Q: What does HISS give for a (001) slab of YAu₄ [C2/m, #12] (9.4 Å thin film)?
A: The calculated bandgap energy is 0.00 eV.

Q: What does HSE06 give for the (100) surface of ZrNi2Al5 [I4/mmm] (4.0 Å film)?
A: The WF is 4.28 eV.